Computed values

[r²SCAN on HSE06 geometries] diamond cubic elemental silicon, Ga_Si-Zn_Si associate, charge 0, spin 1/2, about Cs symmetry, nucleus: Si with 4 Si at 2.35 to 2.36 Å, 2.35 Å from the atom with the most spin, mean of 2 alike (remark: probably depends on the cell's size; the isotropic part lacks core polarization): isotropic hyperfine constant a(²⁹Si) = -4.23 MHz, ²⁹Si dipolar hyperfine coupling T (A∥ = a_iso + 2T) = -3.56 MHz